Simulation summary

Crystal; Case; Theory; Remark; Result
mono-Cl-terminated Si(100)-(2×1) (one Cl bonded to each dimer atom); "etch step (*Ge)2(*GeCl)SiCl → the surface without it + SiCl2(g) (SiCl2 leaving, with its neighbour's Cl; Ge in place of three of the site's Si neighbours), surface unit cell of 1.18 nm²"; r2SCAN+rVV10; "this method missed its lab check on barriers; for the first to leave a perfect terrace"; "activation barrier 3.84 eV; reverse activation barrier relative to the adsorbed products 0.09 eV; effective activation energy E_a,eff (largest uphill climb from any state to a later one, desorption included) 4.34 eV"
α-cristobalite SiO2(101) surface with a single-silanol density of 4.9 nm⁻²; "reaction O-Sn(NMe2)3* + H2O + H2O → O-Sn(NMe2)2(OH)* + HNMe2 + H2O (co-reactant's ligand exchange; following O-H* + Sn(NMe2)4 → O-Sn(NMe2)3* + HNMe2; the grafted Sn is bonded to one O of the surface), surface cell area 1.63 nm²"; ωB97M-V//r2SCAN+rVV10; r2SCAN+rVV10 missed its lab check on barriers; "activation energy from the adsorbed state 0.30 eV; transition-state energy relative to the separated reactants -0.83 eV; E_a,rev (from adsorbed products) 0.72 eV; maximum uphill energy along the full pathway through desorption, from any state to any later one 1.39 eV"
β-phase Si3N4(0001) at coverages of 6.0 NH2 nm⁻² and 6.0 NH nm⁻²; "reaction N-SiH2Cl* + NH2 → N-SiHCl* + NH3 (hydrogen abstraction by a radical; following N-H* + SiH2Cl2 → N-SiH2Cl* + HCl; the grafted Si is bonded to one NH of the surface), 1.50 nm² surface cell"; HSE06-D3(BJ)//r2SCAN+rVV10; not checked against measurements; "activation energy from the adsorbed state 0.10 eV; transition-state energy relative to the separated reactants -0.12 eV; activation barrier for the reverse reaction, starting from the adsorbed products 1.01 eV; maximum rise in energy from any state to a later one on the full reaction and desorption profile 0.23 eV"
clean Ge(001)-(2×1) surface; "reaction GeH4(g) → GeH3* + H* (dissociative adsorption; GeH3 goes to the Ge atom and H to the Si atom) at the two atoms of one dimer (bare Ge and bare Si), surface cell area 2.56 nm²"; r2SCAN+rVV10; this method missed its lab check on barriers; "activation energy from the adsorbed state 0.45 eV; transition-state energy relative to the separated reactants 0.00 eV; reverse activation energy 1.97 eV; overall energy barrier (largest rise from any state to a later one) 0.45 eV"
otherwise H-terminated Ge(001)-(2×1); reaction SnH4(g) → SnH3* + H* (dissociative adsorption) at the two atoms of one dimer (bare Ge and bare Ge), surface cell area 2.56 nm²; rev-vdW-DF2//r2SCAN+rVV10; r2SCAN+rVV10 missed its lab check on barriers; "activation energy from the adsorbed state 0.27 eV; transition-state energy relative to the separated reactants -0.18 eV; reverse activation energy 1.48 eV; overall energy barrier (largest rise from any state to a later one) 0.27 eV"
bare Pt(111) slab; "reaction HfCp2Me2 → C12H15Hf* + H* (by C-H scission; HfCp2Me2 = bis(cyclopentadienyl)dimethylhafnium), 1.07 nm² surface unit cell"; r2SCAN+rVV10; "this method missed its lab check on barriers; a lower, reacted state exists; its electronic state is in doubt"; activation barrier from the adsorbed state 0.22 eV
amorphous HfO2 with 6.7 OH per nm²; "reaction CH3O3S* + H2O → MeSO3H + OH* at a full inhibitor layer of methanesulfonic acid (bound by MeSO3H + OH* → CH3SO3* + H2O; 4.2 per nm²), 1.19 nm² cell"; optB88-vdW//r2SCAN+rVV10; "r2SCAN+rVV10 missed its lab check on layers' densities and losses; a higher saddle may lie on the way; one patch of a glass that a learned potential made"; "activation barrier from the adsorbed state 2.42 eV; transition-state energy relative to the separated reactants 1.53 eV"
bare Cu(111) slab; "reaction CH3S* + H2O → MeSH + OH* at a full inhibitor layer of methanethiol (bound by MeSH → CH3S* + ½ H2; 6.1 per nm²), 1.48 nm² surface unit cell"; RPBE//r2SCAN+rVV10; "r2SCAN+rVV10 missed its lab check on layers' densities and losses; a higher saddle may lie on the way; a lower path may exist"; "activation barrier from the adsorbed state 1.37 eV; transition-state energy relative to the separated reactants 1.42 eV"